{"compound": "rhombohedral GaO(OH)", "space_group": "#160", "method": "PET-MAD, harmonic (on a structure that the potential relaxed and DFT didn't)", "MLIP-predicted lowest ω_opt(Γ) (< 0 if imaginary) [cm^-1]": 292, "ML-potential frequency of the top Gamma-point phonon excluding the LO shift [cm^-1]": 2595, "lowest vibrational wavenumber among modes that double the unit cell (machine-learned force field, negative when imaginary) [cm^-1]": 38, "imaginary soft-mode frequency from an ML potential (most negative value, 0 if none) [cm^-1]": 0, "maximum phonon frequency (machine-learning potential) [cm^-1]": 3081, "⟨ωph⟩ (ML potential) [cm^-1]": 686}
{"compound": "rhombohedral Na₈SnSi₆O₁₈", "space_group": "#167", "system": "element: Na", "method": "a learned potential, harmonic, on a structure that the potential relaxed and DFT didn't", "MLIP-predicted lowest ω_opt(Γ) (< 0 if imaginary) [cm^-1]": -101, "ML-potential frequency of the top Gamma-point phonon excluding the LO shift [cm^-1]": 1152, "lowest vibrational wavenumber among modes that double the unit cell (machine-learned force field, negative when imaginary) [cm^-1]": -75, "imaginary soft-mode frequency from an ML potential (most negative value, 0 if none) [cm^-1]": -101, "maximum phonon frequency (machine-learning potential) [cm^-1]": 1211}
{"compound": "monoclinic KNaAl₂B₂O₇", "space_group": "#5", "method": "a learned potential, harmonic, on a structure that the potential relaxed and DFT didn't", "MLIP-predicted lowest ω_opt(Γ) (< 0 if imaginary) [cm^-1]": 53, "ML-potential frequency of the top Gamma-point phonon excluding the LO shift [cm^-1]": 1311, "lowest vibrational wavenumber among modes that double the unit cell (machine-learned force field, negative when imaginary) [cm^-1]": -15, "maximum phonon frequency (machine-learning potential) [cm^-1]": 1437}
{"compound": "hexagonal ScRh₄Be₆", "space_group": "#187", "method": "a learned potential, harmonic, on a structure that the potential relaxed and DFT didn't", "MLIP-predicted lowest ω_opt(Γ) (< 0 if imaginary) [cm^-1]": -95, "ML-potential frequency of the top Gamma-point phonon excluding the LO shift [cm^-1]": 554, "lowest vibrational wavenumber among modes that double the unit cell (machine-learned force field, negative when imaginary) [cm^-1]": -131, "imaginary soft-mode frequency from an ML potential (most negative value, 0 if none) [cm^-1]": -131, "maximum phonon frequency (machine-learning potential) [cm^-1]": 554}